First-principles data

With r²SCAN, we obtain for SrMn2Co2Ge3 in P4mm a G of 40 GPa and a modulus of elasticity in tension of 102 GPa. Calculations on CdAlSiAs3 in I-42d with HSE yield a calculated minimum direct band gap of 1.70 eV, a ρ_calc of 4.61 g/cm³ and a decomposition energy ΔEd (compound minus competing phases) of 21 meV atom⁻¹. Calculations on CoGaSe3 in Pmc2_1 with r2SCAN+rVV10 yield a heat of formation of -0.48 eV atom⁻¹. Calculations on Zr4CoPd4Pb4 in P-42m with r²SCAN yield a heat of formation of -0.48 eV atom⁻¹. Calculations on Co3RhSi2 in Pmn2_1 with r²SCAN yield a ρ_calc of 8.24 g/cm³, a decomposition energy ΔEd (compound minus competing phases) of 58 meV atom⁻¹, a cohesive energy of 5.22 eV atom⁻¹ and a DOS at the Fermi level of 0.46 per eV per atom. Calculations on Be4Ge5Sb6Se in F-43m with HSEsol yield a calculated minimum direct band gap of 0.52 eV, a ρ_calc of 5.37 g/cm³ and a decomposition energy ΔEd (compound minus competing phases) of 34 meV atom⁻¹. With r²SCAN, we obtain for CrGe2 in P6_222 (NSP calculation) a bulk modulus B of 160 GPa. With r²SCAN, we obtain for zirconium monoboride in Pnma a total magnetic moment per atom of 0.00 μ_B/atom. With r²SCAN, we obtain for Sr3ZrO5 in Pmc21 a ρ_calc of 4.93 g/cm³, a decomposition energy ΔEd (compound minus competing phases) of 63 meV atom⁻¹ and a cohesive energy of 6.06 eV atom⁻¹. Calculations on Ag4P3 in P1 with r2SCAN+rVV10 yield a ρ_calc of 6.88 g/cm³, a decomposition energy ΔEd (compound minus competing phases) of 34 meV atom⁻¹, a cohesive energy of 3.32 eV atom⁻¹ and a DOS at the Fermi level of 0.11 per eV per atom. Calculations on RaAcGe3 in I-42d with HSE yield a calculated VBM–CBM gap of 0.00 eV. With r2SCAN+rVV10, we obtain for Sc3MgPtP5 in R3m a volume of 18.3 Å³/atom. Calculations on Ba2Nb2O5 in Cmcm with r²SCAN yield a total magnetic moment per atom of 0.00 μ_B/atom. Calculations on Ni4Pd5Cu in P4/mmm with DFT-LDA (remark: the magnetic order is undecided) yield a total magnetic moment per atom of 0.36 μ_B/atom. Calculations on GaS2 in Pbcn with r2SCAN+rVV10 yield a heat of formation of -0.61 eV atom⁻¹. With r2SCAN+rVV10, we obtain for NbVO4F2 in P3_221 a heat of formation of -2.89 eV atom⁻¹. With r²SCAN, we obtain for Nb3N2 in P-31m a volume of 12.3 Å³/atom. Calculations on Ir2MoO7 in P2_1/c with r2SCAN+rVV10 yield a ρ_calc of 8.83 g/cm³, a decomposition energy ΔEd (compound minus competing phases) of 44 meV atom⁻¹, a cohesive energy of 5.50 eV atom⁻¹ and a DOS at the Fermi level of 0.35 per eV per atom. With DD-RSH-CAM with spin-orbit coupling, we obtain for Sb2Si3S6 in P-1 a calculated VBM–CBM gap of 1.95 eV. Calculations on the Hg3P2I2(10-11) surface in R-3m with r2SCAN+rVV10 yield an E_surf of 0.30 J/m^2. Calculations on the ScV2Re3C4(10-12) surface in P6_3/mmc with r²SCAN (remark: perhaps lowered by a distortion) yield an E_surf of 2.59 J/m^2. With r2SCAN+U, we obtain for Li5Fe2AlO8 in C2 a volume of 8.2 Å³/atom. With vdW-DF-cx, we obtain for Ac2NI3 in Pbcn a total magnetic moment per atom of 0.00 μ_B/atom. Calculations on In(NH3)F3 in R3c with r²SCAN yield a heat of formation of -1.63 eV atom⁻¹. Calculations on BiOsO4 in P-1 with HSE yield a calculated minimum direct band gap of 1.93 eV. Calculations on Ga3WN5 in P2_1 with r²SCAN yield a total magnetic moment per atom of 0.00 μ_B/atom. With r2SCAN+rVV10, we obtain for Al2SnAs2 in Amm2 a ρ_calc of 4.43 g/cm³, a decomposition energy ΔEd (compound minus competing phases) of 96 meV atom⁻¹, a cohesive energy of 3.81 eV atom⁻¹ and a DOS at the Fermi level of 0.10 per eV per atom. With HSE, we obtain for CsRbCu4F12 in I-4m2 a calculated VBM–CBM gap of 0.22 eV. Calculations on CaSiO2 in P-1 with r²SCAN yield a heat of formation of -2.82 eV atom⁻¹. With r2SCAN+U+rVV10, we obtain for Cu6Si8CO22F4 in P-1 (remark: the magnetic order is undecided) a site magnetic moment (max.) of 0.76 μ_B, a magnetic polarization J of 0.13 T and an E(lowest non-FM order) − E(FM) of 0.0 meV per magnetic atom. With r²SCAN, we obtain for Ba2WS5 in P2_1/c a volume of 30.1 Å³/atom. Calculations on Cr2Mn2Ir3Pt in P-4m2 with r²SCAN yield a heat of formation of -0.38 eV atom⁻¹.